{"compound": "ferroelectric orthorhombic hafnium dioxide", "system": "C replacing O adjacent to F replacing O, charge +2, spin 1/2, on the O site with 3 Hf at a mean 2.10 Å and the O site with 3 Hf at a mean 2.10 Å, about C1 symmetry, nucleus: Hf with 6 O at 2.04 to 2.26 Å and 1 C at 2.47 Å, 2.47 Å from the atom with the most spin", "method": "DFT-HSE06", "remark": "the electron may be partly the host's own; the isotropic part lacks core polarization", "hafnium-177 hyperfine interaction tensor eigenvalue closest to zero [MHz]": 93.4, "principal component of A(¹⁷⁷Hf) with the second-largest magnitude [MHz]": 94.3, "principal component of A(¹⁷⁷Hf) with the largest absolute value [MHz]": 120}